{"formula": "BiInSb2Te6", "sg": "P1", "case": "neutral V_Te (site 6 of 6), 30-atom cell, from the pure elements", "xc": "PET-OMat-S+D3(BJ) (machine-learned potential)", "formation energy [eV]": 1.7}
{"formula": "As4BrKO6", "sg": "P6/mmm", "case": "neutral Br_i, 36-atom cell, from the pure elements", "xc": "PET-OMat-S+D3(BJ) (machine-learned potential)", "formation energy [eV]": 1.0}
{"formula": "In6GaBi", "sg": "P4/mmm", "case": "neutral Bi-on-Ga antisite, 32-atom cell, from the pure elements", "xc": "SevenNet-0 (machine-learned potential)", "remark": "doubtful: it relaxed to a cell whose proportions differ from the given one's by over 8%", "formation energy [eV]": 0.0}
{"formula": "HfTiMoNi", "sg": "P4mm", "case": "neutral Ni vacancy, 32-atom cell, from the pure elements", "xc": "optPBE-vdW", "remark": "doubtful: it includes the strain energy of another functional's geometry", "formation energy [eV]": 1.9}
{"formula": "In2NNi6", "sg": "Fm-3m", "case": "neutral V_N, 36-atom cell, from the pure elements", "xc": "PET-OMat-S (machine-learned potential)", "formation energy [eV]": 0.5}
{"formula": "AuGa6Y", "sg": "P4/mmm", "case": "neutral C_i, 32-atom cell, from the pure elements", "xc": "PBEsol", "formation energy [eV]": 5.2}
{"formula": "ordered TiTa0.5Nb0.5C2", "sg": "I4/mmm", "case": "neutral V_C (next to 1 Nb, 1 Ta and 4 Ti), 32-atom cell, from the pure elements", "xc": "r2SCAN", "formation energy [eV]": 0.9}
{"formula": "BaGe2YZn2", "sg": "P6_3/mmc", "case": "neutral V_Y, 36-atom cell, from the pure elements", "xc": "SevenNet-l3i5 (machine-learned potential)", "formation energy [eV]": 2.4}
{"formula": "Al3CuNi", "sg": "P3m1", "case": "neutral Cu_Ni, 30-atom cell, from the pure elements", "xc": "SCAN+rVV10", "remark": "doubtful: it includes the strain energy of another functional's geometry", "formation energy [eV]": 1.2}
{"formula": "HfTiMoPd", "sg": "P4mm", "case": "neutral Mo vacancy, 32-atom cell, from the pure elements", "xc": "LDA", "remark": "doubtful: it includes the strain energy of another functional's geometry", "formation energy [eV]": 2.7}
{"formula": "ordered Ba0.5Sr0.5Mg2", "sg": "F-43m", "case": "neutral V_Ba, 24-atom cell, from the pure elements", "xc": "HSE06", "remark": "doubtful: it includes the strain energy of another functional's geometry", "formation energy [eV]": 1.7}
{"formula": "AuPd2Pt9", "sg": "P4/mmm", "case": "neutral Pd_Pt (site 2 of 4), 24-atom cell, from the pure elements", "xc": "HSE06", "remark": "doubtful: it includes the strain energy of another functional's geometry", "formation energy [eV]": 0.0}
{"formula": "Hf2TaNbO8", "sg": "Cmm2", "case": "neutral O vacancy (site 4 of 4), 24-atom cell, from the pure elements", "xc": "MACE-MPA-0 (machine-learned potential)", "formation energy [eV]": 5.6}
{"formula": "ordered Cd0.875Hg0.125S0.875Se0.125", "sg": "R3m", "case": "neutral V_S (site 3 of 7), 48-atom cell, from the pure elements", "xc": "PBEsol", "formation energy [eV]": 2.7}
{"formula": "ordered InP0.5As0.375Sb0.125", "sg": "Cm", "case": "neutral V_In (site 6 of 8), 32-atom cell, from the pure elements", "xc": "PBEsol", "remark": "doubtful", "formation energy [eV]": 3.3}
{"formula": "Au3Pd", "sg": "Pmm2", "case": "neutral Pd_Au (site 2 of 3), 32-atom cell, Au-rich", "xc": "MACE-MPA-0 (machine-learned potential)", "formation energy [eV]": 0.2}
{"formula": "In5GaP6", "sg": "Cm", "case": "neutral In vacancy (site 3 of 5), 36-atom cell, from the pure elements", "xc": "HSE06", "remark": "doubtful: it includes the strain energy of another functional's geometry", "formation energy [eV]": 5.5}
{"formula": "cubic NpPd3", "case": "neutral V_Pd, 32-atom cell, Pd-rich", "xc": "MACE-MPA-0 (machine-learned potential)", "formation energy [eV]": 1.7}
{"formula": "NbWCr2", "sg": "P4/mmm", "case": "neutral W vacancy, 32-atom cell, from the pure elements", "xc": "PBEsol", "formation energy [eV]": 4.7}
{"formula": "Ba8La", "sg": "I4/mmm", "case": "neutral Ba vacancy (next to 11 Ba and 1 La), 27-atom cell, La-rich", "xc": "r2SCAN", "formation energy [eV]": 1.2}
{"formula": "As5Ga7Sb2", "sg": "P1", "case": "neutral Ga_Sb (site 1 of 2), 28-atom cell, from the pure elements", "xc": "AM05", "remark": "doubtful: it includes the strain energy of another functional's geometry", "formation energy [eV]": 1.2}
{"formula": "Au4Ba3La", "sg": "P4/mmm", "case": "neutral Au_La, 32-atom cell, from the pure elements", "xc": "HSE06", "remark": "doubtful: it includes the strain energy of another functional's geometry", "formation energy [eV]": 1.6}
{"formula": "Sc3InGaN5", "sg": "R3m", "case": "neutral O interstitial, 40-atom cell, from the pure elements", "xc": "SevenNet-l3i5 (machine-learned potential)", "formation energy [eV]": 0.9}
{"formula": "ordered In0.5Ga0.5P0.25As0.75", "sg": "P-4m2", "case": "neutral P_In, 32-atom cell, from the pure elements", "xc": "MACE-MPA-0 (machine-learned potential)", "formation energy [eV]": 1.6}